Relaxed structures from a DFT study of an O dangling bond (backed by one Si) near the interface of SiO2 on Si(111)

They can include metastable forms and reference structures, such as a clean host or a free molecule. Learned potentials proposed many of the starting structures, and made any amorphous part.

A periodic cell (H11O170Si364, net moment 1 μB), relaxed in HSE06:
545
Lattice="11.5491 13.3358 0 -11.5491 13.3358 0 -0.2515 0.7446 30.4363" pbc="T T T"
Si -2.011 3.606 0.579
Si -2.021 16.959 0.563
Si -0.111 0.273 0.705
Si 0.025 6.887 0.702
Si 3.725 6.938 0.682
Si -5.949 10.332 0.699
Si -1.967 10.261 0.677
Si 1.843 10.281 0.728
Si 5.59 10.315 0.683
Si -3.951 13.542 0.658
Si 7.593 13.534 0.661
Si -0.114 13.625 0.696
Si 0.016 20.233 0.731
Si 3.753 20.263 0.738
Si -1.971 23.588 0.674
Si 1.846 23.61 0.737
Si 1.951 3.446 0.753
Si -7.776 13.724 0.799
Si 3.767 13.729 0.788
Si 1.952 16.795 0.757
Si -5.881 16.93 0.83
Si 5.672 16.931 0.84
Si -3.937 20.185 0.849
Si -3.938 6.849 0.86
Si -3.961 9.167 1.356
Si 7.583 9.163 1.353
Si 1.841 12.524 1.443
Si -3.907 15.799 1.41
Si -0.096 15.848 1.443
Si 7.641 15.791 1.415
Si -0.091 2.497 1.454
Si 1.891 5.717 1.473
Si -1.939 5.799 1.479
Si -7.799 9.148 1.524
Si -0.061 9.126 1.477
Si 3.739 9.144 1.516
Si -9.702 12.517 1.453
Si -5.88 12.521 1.516
Si -2.012 12.476 1.472
Si 5.658 12.51 1.499
Si 9.534 12.467 1.472
Si -1.945 19.138 1.494
Si 1.891 19.061 1.488
Si -5.909 19.161 1.55
Si -0.063 22.469 1.492
Si 5.658 19.15 1.594
Si -7.732 15.835 1.765
Si 3.816 15.836 1.765
Si -0.08 2.488 3.829
Si -1.963 5.8 3.836
Si 1.87 5.774 3.84
Si -0.075 9.135 3.83
Si -3.934 9.158 3.756
Si 7.613 9.155 3.755
Si -9.704 12.496 3.823
Si -2.004 12.482 3.828
Si 1.843 12.498 3.815
Si 9.542 12.476 3.828
Si -3.906 15.807 3.795
Si -0.081 15.831 3.821
Si 7.642 15.801 3.799
Si -1.967 19.136 3.846
Si -0.076 22.473 3.843
Si -7.777 9.148 3.869
Si 3.768 9.145 3.861
Si -5.861 12.496 3.867
Si 5.683 12.49 3.854
Si 1.869 19.111 3.852
Si -5.876 19.161 3.89
Si 5.682 19.155 3.921
Si -7.76 15.822 4.053
Si 3.789 15.82 4.052
Si -3.907 4.695 4.6
Si -0.058 4.694 4.646
Si -2.014 8.038 4.593
Si 1.847 8.012 4.61
Si -5.836 8.058 4.635
Si 5.709 8.057 4.629
Si -7.789 11.38 4.637
Si -3.928 11.363 4.604
Si -0.075 11.369 4.602
Si 3.757 11.378 4.631
Si 7.617 11.361 4.603
Si -1.993 14.705 4.614
Si 9.554 14.699 4.617
Si -3.918 18.037 4.592
Si -2.016 21.376 4.598
Si 1.85 21.35 4.616
Si -0.076 24.706 4.608
Si 3.776 4.723 4.723
Si -9.724 14.697 4.668
Si -5.807 14.701 4.68
Si 1.822 14.699 4.664
Si 5.741 14.694 4.677
Si -0.06 18.031 4.652
Si 3.776 18.054 4.731
Si -3.907 4.705 6.959
Si -0.062 4.703 6.995
Si 3.781 4.717 7.05
Si -2.003 8.039 6.965
Si 1.854 8.027 6.965
Si -5.836 8.053 6.99
Si 5.712 8.054 6.986
Si -7.781 11.378 6.995
Si -3.917 11.363 6.966
Si -0.076 11.371 6.961
Si 3.769 11.377 6.992
Si 7.628 11.362 6.967
Si -9.716 14.697 7.022
Si -5.821 14.698 7.022
Si -1.994 14.705 6.975
Si 1.833 14.696 7.02
Si 5.727 14.693 7.02
Si 9.552 14.701 6.979
Si -3.913 18.045 6.954
Si -0.062 18.038 6.999
Si -2.004 21.376 6.971
Si 1.855 21.363 6.969
Si -0.079 24.707 6.965
Si 3.781 18.049 7.056
Si 1.839 10.25 7.748
Si -1.997 16.932 7.75
Si 1.837 23.587 7.749
Si -0.09 0.243 7.788
Si -1.993 3.593 7.753
Si 1.852 3.591 7.791
Si -3.919 6.926 7.769
Si -0.069 6.933 7.759
Si 3.784 6.946 7.778
Si -5.845 10.274 7.769
Si -1.992 10.261 7.762
Si 5.703 10.273 7.774
Si -7.768 13.6 7.79
Si -3.903 13.576 7.774
Si -0.089 13.58 7.788
Si 3.78 13.598 7.79
Si 7.643 13.574 7.781
Si -5.823 16.933 7.764
Si 1.852 16.924 7.796
Si 5.729 16.929 7.763
Si -3.923 20.264 7.771
Si -0.069 20.269 7.762
Si 3.786 20.279 7.78
Si -1.996 23.598 7.768
Si -1.992 3.6 10.101
Si 1.856 3.597 10.137
Si -3.918 6.932 10.134
Si -0.054 6.937 10.119
Si 3.787 6.937 10.125
Si 1.836 10.246 10.103
Si -5.843 10.274 10.123
Si -1.986 10.268 10.128
Si 5.708 10.275 10.133
Si -3.91 13.578 10.124
Si -0.091 13.581 10.146
Si 7.634 13.577 10.133
Si 11.456 13.579 10.143
Si -5.814 16.934 10.108
Si -1.993 16.938 10.099
Si 1.859 16.929 10.141
Si 5.738 16.93 10.107
Si -3.921 20.269 10.137
Si -0.054 20.271 10.121
Si 3.789 20.268 10.125
Si -1.991 23.605 10.136
Si 1.831 23.582 10.101
Si -7.768 13.603 10.155
Si 3.782 13.601 10.156
Si -0.082 2.48 10.882
Si -1.976 5.828 10.882
Si 1.872 5.821 10.917
Si -0.079 9.145 10.945
Si -7.78 9.161 10.87
Si -3.911 9.167 10.901
Si 3.772 9.162 10.883
Si -9.705 12.461 10.887
Si -5.836 12.487 10.932
Si 1.846 12.459 10.889
Si -3.896 15.803 10.884
Si -0.083 15.819 10.886
Si 7.654 15.802 10.892
Si -7.743 15.854 10.893
Si 3.811 15.851 10.896
Si -5.851 19.144 10.913
Si 5.704 19.14 10.912
Si -1.978 19.164 10.883
Si 1.874 19.153 10.92
Si -3.912 22.5 10.917
Si -0.082 22.479 10.945
Si -2.012 12.478 10.964
Si 5.709 12.487 10.95
Si 9.536 12.481 10.97
Si -0.075 2.48 13.221
Si -1.953 5.836 13.228
Si 3.765 9.161 13.223
Si -9.713 12.446 13.232
Si 1.84 12.446 13.236
Si -3.88 15.8 13.23
Si -0.074 15.823 13.228
Si 7.671 15.802 13.24
Si -7.727 15.883 13.24
Si 3.831 15.881 13.244
Si -1.957 19.169 13.229
Si 3.76 22.497 13.204
Si 1.888 5.821 13.279
Si -0.09 9.138 13.323
Si -3.908 9.175 13.257
Si -5.839 12.491 13.295
Si -2.034 12.489 13.337
Si 5.704 12.493 13.321
Si 9.514 12.497 13.345
Si -5.856 19.133 13.272
Si 5.702 19.132 13.271
Si 1.892 19.151 13.284
Si -3.906 22.505 13.277
Si -0.095 22.47 13.322
Si -9.655 14.71 13.843
Si 1.898 14.711 13.839
Si -3.865 4.701 13.937
Si 5.698 8.047 13.944
Si -5.853 8.053 13.915
Si -3.876 18.034 13.927
Si -0.041 4.696 14.006
Si -7.774 11.361 14.024
Si -5.824 14.743 14.018
Si 5.73 14.749 14.046
Si -0.043 18.039 14.021
Si 1.874 21.375 14.05
Si -2.031 8.023 14.11
Si 1.872 8.039 14.06
Si -0.106 11.376 14.076
Si 3.767 11.358 14.056
Si -1.968 14.728 14.115
Si 9.582 14.737 14.133
Si -2.031 21.35 14.128
Si -0.11 24.707 14.074
Si -3.952 11.359 14.172
Si 7.601 11.36 14.178
Si -7.771 18.068 14.196
Si 3.792 18.065 14.198
Si -9.614 14.684 16.126
Si 1.944 14.691 16.121
Si -5.864 8.063 16.222
Si -3.846 18 16.237
Si -3.818 4.683 16.252
Si 5.694 8.05 16.259
Si 0.007 4.697 16.352
Si 1.883 8.042 16.422
Si -7.803 11.35 16.37
Si 3.734 11.345 16.414
Si -0.16 11.375 16.436
Si -5.826 14.753 16.36
Si 5.737 14.769 16.396
Si -0.004 18.05 16.367
Si 1.89 21.379 16.402
Si -0.167 24.7 16.432
Si -2.072 7.97 16.502
Si -1.939 14.755 16.507
Si 9.614 14.78 16.534
Si -2.067 21.283 16.522
Si -3.993 11.337 16.586
Si 7.568 11.345 16.588
Si -7.764 18.081 16.65
Si 3.813 18.074 16.651
Si -0.053 6.914 17.045
Si -7.741 13.589 17.026
Si 3.813 13.599 17.04
Si -4.099 6.832 17.105
Si 1.755 10.262 17.147
Si -11.481 13.63 17.057
Si 0.08 13.64 17.059
Si 1.844 16.8 17.146
Si -4.098 20.13 17.145
Si 1.779 23.616 17.104
Si 1.834 3.448 17.167
Si -3.932 13.645 17.16
Si 7.632 13.65 17.18
Si -5.731 16.982 17.154
Si -1.923 17.028 17.237
Si 5.865 17.007 17.198
Si -0.029 20.266 17.159
Si -1.892 3.729 17.284
Si 3.858 7.074 17.325
Si -5.976 10.163 17.258
Si -2.049 10.18 17.296
Si 5.591 10.17 17.26
Si 3.87 20.397 17.296
Si -2.055 23.5 17.304
H -7.793 13.629 18.505
H 3.744 13.648 18.518
O -4.668 6.568 18.649
O -11.021 13.793 18.639
O 0.55 13.816 18.639
O 1.52 2.987 18.74
O 1.549 16.346 18.721
O -4.647 19.806 18.691
O 1.678 23.641 18.737
O 1.564 10.205 18.772
O -4.127 13.846 18.784
O 7.453 13.838 18.807
O -5.372 17.207 18.758
O 6.304 17.275 18.783
O -1.702 4.05 18.904
O 4.132 7.507 18.922
O -6.262 9.847 18.872
O 5.34 9.866 18.881
O -2.013 9.959 18.937
O -1.829 17.272 18.875
O 4.16 20.788 18.895
O -2.021 23.281 18.949
Si 1.204 14.991 19.54
Si 0.185 20.152 19.486
Si -10.37 14.959 19.552
Si -4.985 18.516 19.642
Si 6.669 18.619 19.635
Si -6.959 8.725 19.841
H 1.594 5.898 19.905
Si 4.605 8.775 19.852
H 1.206 19.147 19.858
O -1.284 19.632 20.032
O -3.535 11.694 20.122
O 7.98 11.658 20.131
O 0.658 21.6 20.093
Si -3.513 13.3 20.156
Si 8.033 13.264 20.181
Si -2.027 18.189 20.208
Si 1.666 22.876 20.15
Si -1.884 4.855 20.31
Si 1.695 9.601 20.253
O -2.013 13.847 20.33
O -9.033 14.398 20.263
O 2.536 14.439 20.266
O -3.456 5.213 20.394
O 0.799 8.251 20.414
Si -2.609 10.397 20.371
O 9.546 13.758 20.385
Si -2.63 23.707 20.383
O -0.844 6.117 20.471
O 3.257 9.333 20.544
O -3.619 18.285 20.47
O 3.198 22.526 20.516
O -6.256 18.701 20.64
O 0.111 1.89 20.729
O 0.128 15.288 20.7
O 5.413 18.745 20.664
Si 0.679 6.664 20.762
O -5.956 8.485 21.115
O 5.583 8.486 21.127
O -3.508 9.262 21.075
O -3.522 22.571 21.095
O 1.205 10.742 21.275
O 1.17 23.928 21.255
O -1.414 10.73 21.378
O -4.349 13.829 21.395
O 7.187 13.808 21.405
Si -0.91 14.278 21.417
O -1.447 24.04 21.405
Si 10.666 14.177 21.458
O -6.804 14.685 21.519
O -1.414 17.534 21.53
O -1.636 3.936 21.591
O 4.758 14.734 21.55
Si -8.396 14.763 21.69
Si 3.162 14.809 21.698
O -0.152 12.952 21.917
O -0.075 26.195 21.9
Si -0.083 11.346 22.019
Si -0.074 24.589 22.015
Si -4.79 9.147 22.054
Si 6.737 9.158 22.068
O -8.849 16.259 22.125
O 2.707 16.306 22.125
Si -6.44 18.862 22.241
O 1.158 6.482 22.321
Si 5.242 18.847 22.272
Si -5.534 14.206 22.378
Si 6.018 14.21 22.398
O 3.795 6.42 22.628
O -5.228 10.594 22.629
O 6.305 10.617 22.613
O -1.526 15.153 22.637
O 1.45 20.192 22.575
O -4.857 6.058 22.697
O 10.062 14.972 22.739
O -5.017 19.479 22.668
O 2.637 13.79 22.847
O 3.994 19.78 22.754
Si -1.167 3.222 22.938
O -8.903 13.75 22.853
Si -1.117 16.713 22.872
H 0.671 20.607 22.945
O 5.139 17.431 23.044
O -6.488 17.468 23.06
O 0.391 3.399 23.189
O -5.953 12.96 23.282
O 5.561 12.968 23.289
O 0.423 16.812 23.253
Si 2.356 6.272 23.402
O -4.386 8.373 23.439
O 6.588 15.326 23.399
O -5.01 15.357 23.358
Si 1.947 3.35 23.5
Si 1.989 16.745 23.514
O -4.445 21.743 23.473
O -0.017 10.924 23.56
Si 2.599 19.693 23.601
O 0.012 24.159 23.555
Si -5.502 11.554 23.891
Si 6.018 11.56 23.888
O 2.372 4.791 24.02
Si -4.471 6.868 24.019
Si -4.572 20.226 24.011
Si -5.61 16.628 24.121
Si 5.985 16.607 24.144
O -1.872 17.356 24.13
O 2.474 18.159 24.051
O -1.852 3.888 24.223
Si -9.291 14.019 24.409
Si 2.254 14.063 24.404
O -3.083 6.279 24.643
O -9.243 15.612 24.648
O 2.346 15.652 24.648
O -3.171 19.648 24.609
O 2.1 7.192 24.716
O -10.803 13.562 24.678
O 0.728 13.65 24.666
O -6.73 11.052 24.805
O 4.786 11.054 24.793
O -4.36 17.393 24.765
O 7.215 17.384 24.809
O -4.216 11.746 24.868
O 7.306 11.745 24.865
H -1.715 13.147 24.885
H 9.85 13.075 24.905
Si 0.673 10.634 24.977
O 2.263 10.88 24.961
O 2.399 20.485 25.011
Si 0.722 23.902 24.969
O 2.299 24.21 24.961
Si -2.903 4.716 25.098
Si -2.943 18.089 25.054
O -5.786 19.955 25.067
O 5.838 19.96 25.055
O 0.463 9.092 25.323
O -6.567 16.209 25.35
O 0.593 22.339 25.293
O -8.244 13.243 25.36
O 3.276 13.252 25.352
O 5.005 16.212 25.363
Si -8.002 11.659 25.59
Si 3.515 11.667 25.579
Si -0.459 13.122 25.631
Si -0.442 26.373 25.646
Si 1.359 7.92 25.959
O -0.007 11.618 26.061
Si 1.484 21.259 26.094
O 0.003 24.858 26.054
Si -4.009 11.965 26.46
Si 7.513 11.957 26.459
O -2.509 17.975 26.608
Si -5.828 19.581 26.647
Si 5.743 19.614 26.638
O -2.487 4.627 26.655
O 0.28 7.118 26.892
O -2.615 11.275 26.906
O 8.918 11.287 26.906
O -4.011 13.528 26.855
O 7.485 13.519 26.858
O -0.608 14.033 26.942
Si -6.468 16.578 26.919
Si 5.088 16.604 26.929
O 2.456 8.478 27.018
O 10.977 13.947 26.961
O -5.735 18.019 27.03
O 5.8 18.055 27.036
O 0.354 20.458 26.961
O -4.512 7.046 27.175
O -7.787 11.446 27.182
O 3.739 11.456 27.171
O -4.53 20.353 27.172
O 2.47 21.917 27.197
O 4.343 6.733 27.293
O 6.34 11.221 27.258
O -5.189 11.254 27.271
O 4.369 20.145 27.26
O -7.911 16.652 27.614
O 3.64 16.67 27.613
O -5.641 15.433 27.684
O 5.922 15.475 27.711
O -0.618 3.133 27.811
O -0.924 9.362 27.815
O -3.077 15.748 27.826
O 8.495 15.707 27.829
O -0.637 16.528 27.823
O -0.926 22.697 27.788
Si -2.133 3.678 27.917
O 4.82 9.201 27.944
O -9.976 15.107 27.933
O 1.555 15.154 27.924
Si -2.16 17.058 27.898
Si 3.7 8.046 27.953
O -6.665 9.231 28.041
Si -6.535 10.834 28.012
Si 4.983 10.801 27.98
Si -4.252 14.678 27.961
Si 7.288 14.673 27.968
Si -0.042 15.038 28.05
Si 3.763 21.415 28.028
Si -0.023 1.646 28.053
O -2.092 7.043 28.11
Si -0.652 7.769 28.055
Si -2.239 10.265 28.106
O -2.081 20.375 28.06
Si -0.644 21.112 28.065
Si -2.246 23.594 28.089
O -3.483 22.557 28.249
Si -3.582 7.627 28.318
O -3.479 9.236 28.289
Si -3.575 20.947 28.29
Si -8.857 15.966 28.713
Si 2.687 15.989 28.709
O -2.362 17.778 29.34
O -2.328 4.396 29.357
O -0.446 1.07 29.5
O 0.022 7.578 29.506
O 3.297 7.728 29.477
O -2.075 11.107 29.47
O 5.051 11.281 29.51
O -6.48 11.351 29.53
O -4.259 14.079 29.457
O 7.278 14.067 29.461
O -0.456 14.439 29.49
O -0.013 20.94 29.534
O 3.391 21.007 29.533
O -2.081 24.416 29.465
O 1.988 3.805 29.598
O -8.039 14.907 29.637
O 3.494 14.917 29.627
O 1.995 17.167 29.6
O -4.277 7.213 29.697
H 1.611 10.991 29.673
O -4.241 20.544 29.686
H 1.612 24.32 29.682
H -6.289 17.668 29.786
H 5.266 17.692 29.797
